Computed values

When AlB$_{2}$N$_{3}$ (Imm2, no. 44) (+1% biaxial strain in the (010) plane) is calculated with DFT-PBEsol, the volume is 7.4 Å³ per atom.